Computed values

Q: What does LAK give for F_O in orthorhombic Hf₀.₅Zr₀.₅O₂ between TiN(111) electrodes with 5.6 extra O per nm² (at interface 1, 2.0 Å away from the last atomic plane of the electrode, bonded to 2×Hf and 3×Ti, 6.3×10¹³ cm⁻²) (remark: one site in one model; the defect moves or rebonds away from this site; not checked against measurements)?
A: The defect formation energy at the electrode Fermi level, referenced to F₂ and O₂ molecules is 1.31 eV.

Task: estimate the DFT-PBEsol result for interstitial H in a stack of monoclinic HfO2(010) between W(110) electrodes with 5.6 more O per nm² (at a depth of 3.3 Å into the electrode from interface 1, 9.4×10¹³ cm⁻²) (remark: one site in one model; not checked against measurements).
Answer: E^f at EF of the metal electrode, vs. H₂ molecules 0.58 eV

Task: estimate the hybrid DFT (HSE06) result for Al substituting for Hf in a TiN(001)/monoclinic HfO₂(010)/TiN(001) stack carrying 7.5 extra O atoms per nm² (distance to the outermost electrode plane 10.8 Å, interface 2, in HfO₂ (monoclinic), coordination 7 O, sheet density 9.4×10¹³ cm⁻²) (remark: one site in one model; far spins add noise; a hybrid's energy for a metal is a doubtful reference; not checked against measurements).
Answer: E_f at the electrode Fermi level, relative to fcc Al and hcp Hf 2.89 eV

Task: estimate the LAK result for an O vacancy in a stack of monoclinic ZrO2(010) between TiN(001) electrodes (9.9 Å from the electrode's outer plane at interface 2, in the monoclinic ZrO2, at a site bonded to 3 Zr, 9.2×10¹³ per cm²) (remark: one site in one model; not checked against measurements).
Answer: E^f at EF of the metal electrode, vs. O₂ molecules 6.37 eV, energy cost of moving oxygen from this site into an existing nitrogen vacancy in the electrode (negative when favourable) 1.90 eV and E(O moved to nearer interface) − E(O at this site) 0.61 eV

Task: estimate the hybrid DFT (HSE06) result for interstitial N in a stack of monoclinic HfO₂(010) sandwiched between Mo(110) electrodes (at interface 1, 1.4 Å away from the last atomic plane of the electrode, 9.4×10¹³ cm⁻²) (remark: one site in one model; not checked against measurements).
Answer: E^f at EF of the metal electrode, vs. N₂ molecules -2.65 eV

Task: estimate the hybrid DFT (HSE06) result for N on O's site in a stack of orthorhombic Hf0.5Zr0.5O2 between W(001) electrodes with 6.0 more O per nm² (at interface 2, 1.3 Å away from the last atomic plane of the electrode, bonded to 1×Hf and 2×W, 7.5×10¹³ cm⁻²) (remark: one site in one model; not checked against measurements).
Answer: defect formation energy at the electrode Fermi level, referenced to N₂ and O₂ molecules 2.85 eV

Q: What does DFT (r2SCAN) give for a Ta vacancy in a stack of amorphous HfO2 between TaN(001) electrodes with 4.8 more O per nm² (at interface 1, in the electrode monolayer next to the oxide, with 5 N–defect and 1 O–defect bonds, 8.0×10¹³ cm⁻²) (remark: one site in one model; includes a wider rearrangement of the stack; not checked against measurements)?
A: The formation energy at the electrode's Fermi level (against bcc Ta) is -0.45 eV.

Q: What does DFT (r2SCAN) give for O vacancy (V_O) in an MIM stack of amorphous Al₂O₃ with Mo(110) electrodes (N = 8.9×10¹³ cm⁻², a-Al₂O₃ site coordinated to 3 Al, 3.7 Å from the electrode's outermost plane at interface 1) (remark: one site in one model; includes a wider rearrangement of the stack; not checked against measurements)?
A: The E^f at EF of the metal electrode, vs. O₂ molecules is 6.83 eV, the ΔE_scav for O from this site to an interstitial position in the bulk-like part of the electrode (< 0 favourable) is 6.08 eV and the E(O moved to nearer interface) − E(O at this site) is 2.32 eV.

Q: What does hybrid DFT (HSE06) give for interstitial H in a stack of amorphous HfO2 and amorphous SiO2 between TiN(001) electrodes with 1.7 more O per nm² (3.2 Å inside the electrode from interface 1 (with the amorphous HfO2), 8.6×10¹³ per cm²) (remark: one site in one model; not checked against measurements)?
A: The E^f at EF of the metal electrode, vs. H₂ molecules is 2.28 eV.